We ran GGA-PBEsol on a (100)-oriented Sr2CdAs2 surface (Cmc2_1, #36) (4.4 Å film) and found that its surface energy is 0.8 J/m².

When a (110)-oriented Ti4Nb3 surface (I4/mmm, #139) (6.9 Å film) is calculated with MACE-MPA-0 (machine-learned potential), the surface energy is 1.8 J/m².

We ran r2SCAN meta-GGA on a (100)-oriented orthorhombic EuCoO3 surface (10.6 Å film) (remark: doubtful: the cells may be in different spin or electronic states, so their differences needn't come from the stated change) and found that its surface energy is 1.1 J/m².

When a (001)-oriented Fe2Ir5Ni2 surface (C2/m, #12) (11.1 Å film) is calculated with DFT-LDA (remark: not the ground state; doubtful: it includes the strain energy of another functional's geometry), the surface energy is 3.4 J/m².

When the (100) surface of Cs2Rb2OAt2 (I4/mmm) (8.5 Å film) is calculated with GGA-PBEsol, the surface energy is 0.2 J/m².

We ran DFT-LDA on a (11-20)-oriented Ba2NiCu surface (R3m, #160) (4.3 Å film) (remark: doubtful: it includes the strain energy of another functional's geometry) and found that its surface energy is 0.8 J/m².

When a (100)-oriented NpOSe surface (P4/nmm, #129) (7.6 Å film) is calculated with SevenNet-0 (machine-learned potential), the surface energy is 0.9 J/m².

When a (100)-oriented ScFeSi surface (P4/nmm, #129) (9.7 Å film) is calculated with GGA-PBEsol, the surface energy is 2.2 J/m².

We ran GGA-PBEsol on a (101)-oriented AuAgIn4 surface (P4/mmm, #123) (11.3 Å film) and found that its surface energy is 0.7 J/m².

When a (100)-oriented Ag2SnSTe2 surface (Cmc2_1, #36) (19.9 Å film) is calculated with GGA-PBEsol, the surface energy is 0.1 J/m².

We ran HSE06 hybrid DFT on a (010)-oriented LaRhGe surface (C2/m, #12) (8.8 Å film) (remark: doubtful: it includes the strain energy of another functional's geometry) and found that its surface energy is 1.4 J/m².

When a (11-20)-oriented CaPb2Te3 surface (P-3m1, #164) (11.3 Å film) is calculated with HSE06 hybrid DFT, the surface energy is 0.4 J/m².

We ran vdW-DF-C09 on a (110)-oriented ReGaSi surface (P4/nmm, #129) (9.0 Å film) (remark: doubtful: it includes the strain energy of another functional's geometry) and found that its surface energy is 2.5 J/m².

We ran BLYP on the (100) surface of ZrPd6Au2 (C2/m) (16.8 Å film) (remark: doubtful: it includes the strain energy of another functional's geometry) and found that its surface energy is 1.0 J/m².

When a (11-20)-oriented Ba2AuCuAs2 surface (P-6m2, #187) (6.6 Å film) is calculated with GGA-PBEsol, the surface energy is 0.8 J/m².

When the (010) surface of AgCu6 (Immm) (8.7 Å film) is calculated with HSE06 hybrid DFT (remark: doubtful: it includes the strain energy of another functional's geometry), the surface energy is 1.2 J/m².

We ran WC on a (010)-oriented Ca2ZnNAs surface (P2_1/m, #11) (5.7 Å film) (remark: doubtful: it includes the strain energy of another functional's geometry) and found that its surface energy is 1.2 J/m².

We ran HSE06 hybrid DFT on a (100)-oriented Fe5Ni7 surface (C2/m, #12) (5.3 Å film) (remark: doubtful: it includes the strain energy of another functional's geometry) and found that its surface energy is 1.9 J/m².

We ran HSE06 hybrid DFT on a (101)-oriented Mn2Co4Ga2C surface (I4/mmm, #139) (16.8 Å film) (remark: doubtful: it includes the strain energy of another functional's geometry) and found that its surface energy is 1.3 J/m².

When a (110)-oriented PtGaGe surface (F-43m, #216) (4.2 Å film) is calculated with r2SCAN+SOC, the surface energy is 1.0 J/m².

We ran r2SCAN meta-GGA on a (010)-oriented GaAlB2P4 surface (Cm, #8) (7.0 Å film) and found that its surface energy is 1.0 J/m².

When a (010)-oriented Pd5Se4 surface (P2_1/c, #14) (9.2 Å film) is calculated with GGA-PBEsol, the surface energy is 0.9 J/m².

We ran DFT-LDA on a (110)-oriented Li2BrI surface (I-42d, #122) (4.3 Å film) (remark: doubtful: it includes the strain energy of another functional's geometry) and found that its surface energy is 0.2 J/m².

We ran vdW-DF on a (0001)-oriented Ir2Rh surface (P-3m1, #164) (13.2 Å film) and found that its surface energy is 2.5 J/m².